Calculated properties

crystal & symmetry & theory & remark & result \\
\hline
FrMnCl$_{3}$ & P6$_{3}$/mmc & vdW-DF-cx+U+SOC & not the ground state & net magnetic moment μ 1.00 Bohr magnetons per atom \\
Cs$_{2}$PbF$_{6}$ & P$\bar{3}$m1 & HSE06 & - & V/N 20.7 Å^3/atom \\
full-Heusler HfNi2Sn & Fm-3m & PBEsol & - & intrinsic resistivity at 300 K 38.5 μΩ-cm \\
Ta3Cu & P4/mmm & PBEsol & - & compression modulus 200 GPa \\